DFT results

When the shifted antiphase boundary on (110) in InP (F-43m) (after sliding sideways from the ideal structure, repeated every 30 Å) is calculated with TASK on r²SCAN geometries (remark: not checked against measurements; a shift away from the gap comes only from the repetition), the calculated narrowing of the energy gap Eg is 0.126 eV, the valence band maximum relative to that of the perfect crystal is 0.161 eV and the CBM shift relative to the perfect crystal is 0.035 eV.
We ran DFT (r2SCAN) on S_Ag at the unstable stacking fault along the 1/6[11-2] slip path on (111) in cubic Ag (Fm-3m, #225) (remark: not checked against measurements) and found that its segregation energy at the site closest to the fault plane (negative = bound) is -0.082 eV and its change in fault energy per 1% of sites, estimated for a dilute random solid solution is -3.7 mJ/m².
We ran ωB97M-V//ωB97X-D3(BJ) on the reaction PbOCl2(g) + e⁻ → PbCl2⁺(g) + O(g) + 2e⁻ (remark: not checked against measurements) and found that its thermochemical threshold at 0 K is 10.81 eV.
When interstitial Cu in amorphous InGaZnO4 (charge +2, Fermi level at mid-gap, mean over cells' lowest sites) is calculated with HSE06 on r²SCAN geometries (remark: not checked against measurements; a learned potential made the glass), the formation energy with μ_Cu set to the energy of an isolated Cu atom is -4.62 eV.
We ran DFT (PBEsol) on wurtzite AlN with Mg on 8.33% of the cation sites and Ta on 4.17% of the cation sites (stress-free, one quasi-random Al42Mg4Ta2N48 cell, uniform polarization reversal through the layered hexagonal structure) (remark: not checked against measurements) and found that its energy barrier to polarisation reversal, ΔEb is 145.2 meV per formula unit, its relative energy of the reversed state (initial state = 0, dopants not redistributed) is 3.2 meV per formula unit and its Ps = ΔP/2 along the c axis is 128.9 μC/cm2.
When Ag migration by the vacancy mechanism in HfN (Fm-3m) (on N's site, paired with a vacancy of N) is calculated with PBEsol on r²SCAN geometries (remark: not checked against measurements; activation energies built on it missed their lab check), the activation energy for migration in three dimensions is 3.32 eV and the highest saddle-point energy for solute jumps, relative to the most stable solute–vacancy pair is 3.02 eV.
We ran rev-vdW-DF2 on atomic F adsorbed on Rh(211) (remark: this method missed its lab check on binding energies) and found that its adsorption free energy in the harmonic approximation at 200 °C and 10 Pa is -3.31 eV, its adsorption free energy in the harmonic approximation at 300 °C and 10 Pa is -3.10 eV and its adsorption free energy in the harmonic approximation at 400 °C and 10 Pa is -2.90 eV.
When the gas-phase dissociation AlH(SH)⁺ → AlH + SH⁺ is calculated with ωB97M-V//ωB97X-D3(BJ) (remark: not checked against measurements), the energy change on dissociation at 0 K is 5.86 eV.
When a C_O-Nb_Zr pair in baddeleyite (ZrO2) (charge -1, at a 4-fold site of O, C1 symmetry, local vibrational mode: the only one, mainly a stretch of Nb-C) is calculated with PBEsol at r²SCAN's lattice (remark: its lab check passed, but had no case like this), the harmonic wavenumber is 856 cm-1.
When trimethoxy(phenyl)silane adsorbed on amorphous SiO2 with 4.1 OH per nm² (1.45 nm² cell) is calculated with transition-state theory on ωB97M-V//r²SCAN+rVV10 (remark: not checked against measurements; one patch of a glass that a learned potential made; the slab has a lower form), the molecular desorption activation energy from the local Arrhenius slope at 250 °C is 1.42 eV, the log10 of the rate constant for non-dissociative desorption in s⁻¹ at 150 °C is 3.1, the log10 of the rate constant for non-dissociative desorption in s⁻¹ at 250 °C is 6.3, the log10 of the rate constant for non-dissociative desorption in s⁻¹ at 350 °C is 8.5 and the log10 of the rate constant for non-dissociative desorption in s⁻¹ at 450 °C is 10.1.
We ran rev-vdW-DF2//r²SCAN+rVV10 on Y(EtCp)3 adsorbed on hydroxylated α-Al2O3(0001), with 15.3 bridging OH per nm² (coverage 0.73 per nm², intact) (remark: not checked against measurements) and found that its E_slab+ads − E_slab − E_ads,free is -0.95 eV.
When the bond scission of adsorbed CH3C(CH)C(CH2)CH2 that gives CH3C(C)C(CH2)CH2* and H* on ruthenium (10-15) is calculated with rev-vdW-DF2 (remark: not checked against measurements), the ΔEr (each adsorbed species calculated separately) is -0.64 eV.